{"formula": "oxygen vacancy near the a-Al2O3/a-InGaZnO4 interface", "case": "1.4 Å from interface 2 in a-Al2O3, coordinated by 3 Al, E_F at the a-InGaZnO4 VBM, chemical potential referenced to O2 molecules", "xc": "HSE06 hybrid DFT", "remark": "one site in one model; a nearby site is lower; a lower state of another sort isn't counted; not converged with the cell's size; a lower structure may be missing; not checked against measurements", "formation energy for a defect charge of +2 [eV]": -0.54}
{"formula": "interstitial Cl in non-crystalline In-Ga oxide of metal ratio In:Ga = 3:1", "case": "site optimized at q = -1 to chloride, Cl bound to In neighbors at 2.43 Å, 2.67 Å and 2.69 Å, ε_F at the CBM, Cl chemical potential from ½Cl2", "xc": "HSE06 hybrid DFT", "remark": "a learned potential made the glass; not checked against measurements; one site in one model; includes a lasting rearrangement of the glass", "energy of formation for charge state -1 [eV]": 0.27}